Computed values

According to r²SCAN, Pca2₁ ZrO2:N (6.25% anion-site substitution, 3.12% of O sites vacant for charge compensation) (Zr32O58N4 periodic cell, no epitaxial constraint, relaxed lattice) (remark: the polar phase is strongly distorted; a more distorted form of the stress-free polar phase is lower) has a mean static permittivity (at fixed strain) of 28.4, a static permittivity along the long axis a (at fixed strain) of 22.6, a static permittivity along b (at fixed strain) of 30.8 and a static permittivity along the polar axis c (at fixed strain) of 31.7.
At the HSE06 (partly with r2SCAN force constants) + T-matrix and Boltzmann transport level, a Zn substitutional on Si (ZnSi) in 4H-silicon carbide (4H polytype, Si(h) site, q = -2, no phonon-carrier scattering, defect concentration 1×10²⁰ cm⁻³) (remark: the same calculation in r2SCAN missed its lab check on dopants that give free carriers; the defect's scattering is probably a little low; from a small supercell, whose images affect the defect strongly) shows a mean phonon-defect scattering rate (2 THz) of 0.23 ns⁻¹, a mean phonon-defect scattering rate (3 THz) of 2.0 ns⁻¹, a mean phonon-defect scattering rate (4 THz) of 16 ns⁻¹, a mean phonon-defect scattering rate (6 THz) of 270 ns⁻¹, a mean phonon-defect scattering rate (8 THz) of 73 ns⁻¹ and a mean phonon-defect scattering rate (12 THz) of 89 ns⁻¹.
According to HSE, a Cr substitutional on In (CrIn) in bixbyite indium oxide (Ia-3) (charge-state-specific ground-state geometry) (remark: the supercell may bias an open shell's anisotropy; not checked against measurements) has a change in formation energy at a hydrostatic volume change of -1.5% (charge +2, Fermi level at the valence band top) of -112 meV, a change in formation energy at a hydrostatic volume change of +1.5% (charge +2, Fermi level at the valence band top) of 99 meV, a change in formation energy at -2% biaxial strain in the (001) plane in the most favourable orientation (charge +2, Fermi level at the valence band top) of -128 meV, a change in formation energy at +2% biaxial strain in the (001) plane in the most favourable orientation (charge +2, Fermi level at the valence band top) of 120 meV, a change in formation energy at -1% strain under uniaxial stress along [110] in the most favourable orientation (charge +2, Fermi level at the valence band top) of -24 meV and a change in formation energy at +1% strain under uniaxial stress along [110] in the most favourable orientation (charge +2, Fermi level at the valence band top) of 4 meV.
At the harmonic transition-state theory on RPBE//rev-vdW-DF2 level, the reaction TiCpNCl2* → TiNCl2* + (Cp)* on N/Ti-terminated TiN(100) shows a log10 of the forward rate constant in s⁻¹ (200 °C) of -11.3, a log10 of the forward rate constant in s⁻¹ (300 °C) of -7.2, a log10 of the forward rate constant in s⁻¹ (400 °C) of -4.2 and a log10 of the backward rate constant in s⁻¹ (300 °C, per site at unit coverages) of -2.5.
According to HSE, Au adatom on a freestanding 1T-phase ZrSe2 monolayer (remark: not checked against measurements) has a formation energy when neutral (from fcc Au) of 1.64 eV.
At the r2SCAN+rVV10 level, SiH2Br2/α-cristobalite SiO2(101), single-silanol density 4.9 nm⁻² (molecular adsorption, coverage 0.61 nm⁻²) (remark: this method missed its lab check) shows an adsorption energy (negative if bound) of -0.46 eV.
At the HSE06 ΔSCF on r2SCAN+rVV10 geometries level, a Cl atom (bonded to Si; Cl-Si 2.26 Å) of intact adsorbed Si2Cl6 on bare (100)-oriented silicon surface with asymmetric dimers in a primitive (2×2) pattern (coverage 0.85 × 10¹⁴ cm⁻²) (remark: not checked against measurements; at best metastable, as a reacted form is lower) shows a core-level Cl 2p3/2 binding-energy shift (relative to Cl bonded to Si in gaseous Si2Cl6) of -3.38 eV.
At the HSE level, a Ga dangling bond (backed by three N) near the interface of SiO2 on the polar faces of Al0.25Ga0.75N (0.6 Å into the Al0.25Ga0.75N from interface 1, the metal face, (0001), of Al0.25Ga0.75N against SiO2, total charge +1, reaction: Ga-H + H on an anion → bare Ga + H2) (remark: one path at one site in one model; the reactants have a lower arrangement; not checked against measurements) shows an energy of the initial state relative to the neutral dangling bond alone, H2 in the gas and a hole at the valence edge of Al0.25Ga0.75N of -3.08 eV.
At the r2SCAN+rVV10 level, gallium and scandium co-doped monoclinic Hf0.5Zr0.5O2 (P21/c) on 3.12% and 3.12% of cation sites respectively, with 1.56% of O sites vacant for charge compensation (cell and ions relaxed to zero stress, single Hf15Zr15GaScO63 SQS cell) shows a monoclinic angle of 99.4 degrees and a volume per cation site of 34.50 Å³.
According to transition-state theory on ωB97M-V//r2SCAN+rVV10, the reaction O-H* + MoO2Cl2 → O-MoO2Cl* + HCl on hydroxylated m-HfO2(-111) (2.3 terminal OH/nm², 2.3 bridging OH/nm²) (cell footprint 1.31 nm², gas pressure set to 10 Pa) (remark: r2SCAN+rVV10 missed its lab check on sticking probabilities; a lower path may exist; with estimated vibrations) has a log10 of the net rate per site in s⁻¹, ignoring competing reactions (150 °C) of 4.2, a log10 of the net rate per site in s⁻¹, ignoring competing reactions (250 °C) of 4.2, a log10 of the net rate per site in s⁻¹, ignoring competing reactions (350 °C) of 4.2 and a log10 of the net rate per site in s⁻¹, ignoring competing reactions (450 °C) of 4.1.
According to scalar-relativistic r2SCAN, an isolated neutral Na–Mn atom pair (energies in the center-of-mass system, collision at zero impact parameter, lowest state found) (remark: not checked against measurements) has a distance of closest approach (at 1000 eV) of 0.4135 Å and a distance of closest approach (at 3000 eV) of 0.2655 Å.
According to r²SCAN, an O vacancy near the interface of La-doped HfO2/SiO2 on Si(001) (4.8 Å into the amorphous HfO2 from interface 2, the first interface of SiO2 with HfO2, total charge +1, reaction: H in the O vacancy → the vacancy + H on a nearby anion) (remark: one path at one site in one model; not checked against measurements) has a forward barrier of 2.71 eV.
At the transition-state theory on RPBE//r2SCAN+rVV10 level, the reaction N-SiH2I* + H → N-SiH2* + HI (ligand's removal by a hydrogen atom; following N-H* + SiH2I2 → N-SiH2I* + HI; the grafted Si is bonded to one NH of the surface) on β-Si3N4(0001) surface with 6.0 NH2/nm² and 6.0 NH/nm² (in-plane supercell area of 1.50 nm²) (remark: not checked against measurements; the products lie above the transition state; the saddle may be that of another motion) shows a log10 of the rate of crossing the barrier in s⁻¹ (from the gas at 1 Torr, per free site, 100 °C) of 5.3, a log10 of the rate of crossing the barrier in s⁻¹ (from the gas at 1 Torr, per free site, 200 °C) of 5.5 and a log10 of the rate of crossing the barrier in s⁻¹ (from the gas at 1 Torr, per free site, 300 °C) of 5.6.
At the rev-vdW-DF2 level, NH2(ads) on Pt(111) (in-plane cell area 1.29 nm²) shows a work function (11.7 per nm²) of 3.89 eV and a mean Bader charge per adsorbate (11.7 per nm²) of -0.23 e.
At the GGA-PBEsol level, BiBa2Sb2 (Immm) (r2SCAN-optimized geometry with lattice parameters a < b < c) (remark: without dispersion, so weakly bound layers or chains may lie too far apart) shows a ballistic conductance per area (across the (001) plane) of 0.0743 ×10¹⁵ S/m², a ballistic conductance per area (across the (100) plane) of 0.211 ×10¹⁵ S/m², a ballistic conductance per area (across the (010) plane) of 0.437 ×10¹⁵ S/m², a ballistic conductance per area (across the (110) plane) of 0.305 ×10¹⁵ S/m², a ballistic conductance per area (across the (101) plane) of 0.197 ×10¹⁵ S/m² and a ballistic conductance per area (across the (011) plane) of 0.354 ×10¹⁵ S/m².
At the r2SCAN-D4//ωB97X-D3(BJ) level, gaseous Mg(iPr-amd)2 (name: bis(N,N'-diisopropylacetamidinato)magnesium) (remark: not checked against measurements) shows a vertical ionization energy of 6.39 eV and an adiabatic ionization energy of 6.42 eV.
According to ωB97M-V//r2SCAN+rVV10, the reaction YCl* + F* + SiCl4(g) → YCl2* + SiFCl3(g) at a top Y atom (originally bonded to 8 F) on YF3 surface with (010) orientation (surface area of 1.66 nm² per cell) (remark: not checked against measurements) has a reaction energy of the ligand's uptake of -0.45 eV.
At the r2SCAN+rVV10//rev-vdW-DF2 level, the CHCCH adsorbate on Mo(321) (remark: the same calculation in rev-vdW-DF2 missed its lab check) shows a formation energy (against CH4(g) and H2(g)) of 2.27 eV.
At the ωB97M-V//ωB97X-D3(BJ) level, the gas-phase dissociative electron attachment e⁻ + SiCl3(OPh) → SiCl3⁻ + OPh (remark: not checked against measurements) shows a thermochemical threshold energy at 0 K of 1.22 eV.
According to r2SCAN-D4//PBE0-D3(BJ), the gas-phase reaction Si(nPr)F3 → SiF3 + nPr has a bond dissociation enthalpy at 298 K of 378.1 kJ/mol.
According to transition-state theory on optB88-vdW//r2SCAN+rVV10, trichloro(cyclopentadienyl)hafnium adsorbed on a full inhibitor layer of aniline (bound by aniline → C6H6N* + ½ H2; 5.4 per nm²) on clean Cu(111) surface (cell footprint 1.48 nm², gas pressure set to 10 Pa) (remark: not checked against measurements; with estimated vibrations) has a log10 of the equilibrium fractional coverage by the intact molecule, ignoring reactions (250 °C) of -9.0.
According to r2SCAN ΔSCF, an O atom (neighbours Ga at 1.83 Å (which has 3 O), Ga at 1.90 Å (4 O), Zn at 2.04 Å (4 O); 2.46 Å from the defect) at an O vacancy holding two H (charge 0; as two H on metals; the missing O was bonded to 1 In, 2 Ga and 1 Zn; nearest metals Ga at 1.8 Å, Ga at 2.1 Å, In at 2.1 Å, Zn at 2.6 Å and Zn at 3.6 Å) in amorphous In-Ga-Zn oxide (In:Ga:Zn = 1:2:1) (remark: not checked against measurements; a learned potential made the glass) has a core-level O 1s binding-energy shift (relative to its element's mean in the defect-free film) of -0.45 eV.
According to r2SCAN+rVV10, one Ne atom in low-k organosilicate glass (SiCOH) with a 1:3 CH3:Si ratio (Si30C10O55H30 supercell) (at the TS, bottleneck of one cell, d(center–nearest atom) = 2.05 Å in the unperturbed host, guest–host d_min = 2.22 Å for Ne···H) (remark: the glass is a bond-switching model) has a Bader charge of Ne of -0.02 e, a largest displacement of an atom of the glass of 0.30 Å and a strain energy of the glass of 0.02 eV.
At the harmonic transition-state theory on rev-vdW-DF2 level, the reaction Ru(acac)2(CO)* → Ru(acac)2* + CO* on Ru(0001) (acac: acetylacetonate) (remark: this method missed its lab check on barriers) shows a log10 of the forward rate constant in s⁻¹ (200 °C) of 8.7, a log10 of the forward rate constant in s⁻¹ (300 °C) of 9.5, a log10 of the forward rate constant in s⁻¹ (400 °C) of 10.1 and a log10 of the backward rate constant in s⁻¹ (300 °C, per site at unit coverages) of 9.1.
At the GGA-PBEsol level, a single Mn adatom on bare GaN(10-10) (remark: the same calculation in r2SCAN+rVV10 missed its lab check on barriers; a lower route may have been missed) shows a hopping diffusion barrier in the easiest direction of 0.507 eV and a hopping diffusion barrier in the second easiest direction of 1.495 eV.
At the RPBE level, a F interstitial defect (F_i) in cobalt (Fm-3m) (FM, other low-energy site, F–Co CN = 6, distance to nearest ideal Co site = 1.78 Å) shows a vibrational energy ħω of F in the fixed host (lowest of three modes) of 40 meV, a vibrational energy ħω of F in the fixed host (middle of three modes) of 40 meV and a vibrational energy ħω of F in the fixed host (highest of three modes) of 40 meV.
At the PBEsol on r2SCAN geometries level, slip by 1/2[1-10] on (111) in germanium (Fd-3m) (shuffle-set slip, εzz = +3% (z along the slip-plane normal), with the work term for the corresponding constant stress) (remark: not checked against measurements) shows a unstable stacking fault energy (relaxed only along the normal) of 1125 mJ/m².
At the r2SCAN + transition-state theory level, oxygen vacancy (V_O) in amorphous gallium zinc oxide with Ga:Zn = 2:1 (average over samples) (remark: a learned potential made the glass; not checked against measurements) shows a log10 of the defect's diffusivity in cm²/s (at 100 °C, Fermi level at the conduction band minimum, with trapping at charge 0) of -24.1, a log10 of the defect's diffusivity in cm²/s (at 200 °C, Fermi level at the conduction band minimum, with trapping at charge 0) of -19.2, a log10 of the defect's diffusivity in cm²/s (at 300 °C, Fermi level at the conduction band minimum, with trapping at charge 0) of -16.0 and a log10 of the defect's diffusivity in cm²/s (at 400 °C, Fermi level at the conduction band minimum, with trapping at charge 0) of -13.7.
At the r2SCAN+rVV10 + transition-state theory with a kT/h prefactor level, an N dangling bond (backed by two Si) near the interface of Si2N2O on Si(001) (4.6 Å into the amorphous Si2N2O from interface 1, total charge 0, reaction: N• + H2 → N-H + H) (remark: one path at one site in one model; not checked against measurements) shows a log10 of the zero-point-corrected reverse rate per second (at 125 °C) of 8.2 and a log10 of the zero-point-corrected reverse rate per second (at 400 °C) of 10.4.
At the PBEsol on rescaled r2SCAN geometries level, a free-standing 0.4 nm thick (010) film of Ru2Si (Pnma) (2 atomic layers thick, [001] transport direction, T = 300 K) (remark: not checked against measurements; very sensitive to the Fermi level) shows a ballistic conductance per width (Fermi level shifted by -0.2 eV) of 3.28 G₀/nm, a ballistic conductance per width (Fermi level shifted by -0.1 eV) of 2.46 G₀/nm, a ballistic conductance per width (Fermi level shifted by +0.1 eV) of 3.06 G₀/nm and a ballistic conductance per width (Fermi level shifted by +0.2 eV) of 4.38 G₀/nm.
At the ωB97M-V//ωB97X-D3(BJ) level, the gas-phase DEA channel HfCl4(C2H4) + e⁻ → HfCl4⁻ + C2H4 (remark: not checked against measurements) shows a thermochemical threshold energy at 0 K of -0.97 eV.
According to r2SCAN on a learned potential's geometries, one carbon atom introduced into the amorphous WSi2 structure (averaged over structural models) (remark: a learned potential made the glass; too high, as those sites weren't relaxed in DFT) has a median energy of its other sites above the most stable of 1.92 eV.